SiGe (P3m1), +4.5% biaxial strain in the (0001) plane, other dimensions held
functional: GFN1-xTB (tight binding)
strain energy: 44.80 meV atom⁻¹
average in-plane stress (σxx + σyy)/2 (tensile > 0): 5.842 GPa

orthorhombic LaCoRh (#74)
functional: r²SCAN
remark: not the ground state
theoretical band gap Eg: 0.00 eV

tetragonal BaCaLa2Ir (#123)
functional: mBEEF
formation energy: -0.35 eV atom⁻¹

hexagonal ZnO (#186)
functional: MACE-MPA-0 (machine-learned potential)
remark: without LO-TO splitting
highest Γ-point phonon frequency: 520 1/cm